DFT results

Q: What does r2SCAN molecular dynamics give for one impact of a neutral 25 eV Ar atom on bare (100) face of Si with tilted dimers in p(2×2) periodicity (incident along the normal, on a line that passes 1.31 Å from Si 0.7 Å below the top and 0.90 Å from Si 1.4 Å below the top, slab at 0 K, at the moment of the greatest force on the projectile) (remark: one trajectory, not a mean)?
A: The force on the projectile is 19.8 eV/Å, the distance from the projectile to the nearest Si atom is 1.71 Å, the depth of the projectile (below the host's highest atom, negative above it) is -0.11 Å and the kinetic energy of the projectile is 12.21 eV.

Task: estimate the r2SCAN molecular dynamics result for one impact of a neutral 6.8 eV Xe atom on bare Pt(111) (incident at 30° from the normal, on a line that passes 0.92 Å from Pt at the top and 1.86 Å from Pt at the top, slab at 0 K, at the moment of the greatest force on the projectile) (remark: one trajectory, not a mean).
Answer: force on the projectile 11.7 eV/Å, distance from the projectile to the nearest Pt atom 2.18 Å, depth of the projectile (below the host's highest atom, negative above it) -1.66 Å and kinetic energy of the projectile 1.72 eV